Simulation summary

Ca-Mg-Pd compound Ca$_2$MgPd$_6$ in Fm-3m, No. 225
functional: DFT-r2SCAN
volume: 18.5 Å³ per atom

W-Co-Pt compound WCoPt in Imm2, No. 44
functional: DFT-PBEsol
density: 17.98 g/cm³
energy above competing phases: 68 meV/atom
states at Fermi level: 0.74 per eV per atom

lithium tungsten nitride Li$_3$W$_2$N$_4$ in P-6m2, No. 187
functional: DFT-r2SCAN
density: 8.98 g/cm³
energy above competing phases: 75 meV/atom
cohesive energy: 5.19 eV/atom
states at Fermi level: 0.17 per eV per atom

magnesium cobalt oxide Mg$_{15}$CoO$_{16}$ in R-3m, No. 166
functional: r²SCAN+U
energy of formation: -2.93 eV per atom

Cs3 Ga1 O1 S2(11-1) surface in P2_1/c
functional: DFT-r2SCAN
surface energy: 0.22 J/m²

tetragonal PbVO$_3$, double counting: following, bands: r2scan, kelvin: 600, wavelength: 633
functional: r²SCAN+DMFT at 600 K with no U on the anions
reflectance at 633 nm by DMFT: 19 %
absorption coefficient at 633 nm by DMFT: 3.3 per μm
photon energy at which an insulator's absorption reaches 5 per μm by DMFT: 3.4 eV
solar absorptance of an insulator's 200 nm film by DMFT: 40 %

KNaSb2Se4 in P2/c
functional: r²SCAN+rVV10
shear modulus: 11 GPa
Young's modulus: 27 GPa

BeSi$_4$S$_9$ in P4$_2$/mnm, No. 136
functional: DFT-r2SCAN
bulk modulus: 23 GPa